Formula, Space group, Functional, Remark, Energy relative to the composition-weighted average of SnSi3 and CSi3 in their P21/m forms [meV atom⁻¹]
SnCSi6, "Pm, #6", r2SCAN meta-GGA, doubtful: the cell and its end members may not have kept one structure, -256.8